DFT results

SrCa₄CdSe₆ [C2/m], -3.6% biaxial strain in (010), no Poisson relaxation
functional: DFT-HSE06
theoretical band gap: 2.96 eV

CsCu [Pm-3m], on the lattice of CsAu
functional: sX-LDA
theoretical band gap: 0.00 eV

ZrSnO₄ [C2/c]
functional: MN15
theoretical band gap: 6.93 eV

Ti₂CuAl₃ [Cmmm], using the Ti₂PtAl₃ cell parameters
functional: r2SCAN+SOC
theoretical band gap: 0.00 eV

CuCdGaSe₃ [Cm]
functional: B3LYP
theoretical band gap: 1.08 eV

LuHBrI [P6₃mc]
functional: DFT (LDA)
theoretical band gap: 2.86 eV

SnSi₄ [Imm2]
functional: DFT-HSE06
theoretical band gap: 0.76 eV

TaRh3 [P63/mmc]
functional: PBEsol+DMFT
theoretical band gap: 0.00 eV